Computed values

* tetragonal In₄NPAs₂ (P4̄2m), V_N[0] defect, 32-atom cell: HSE12s density of states N(E) averaged over approximately EF ± 0.4 eV 0.131 states/eV per atom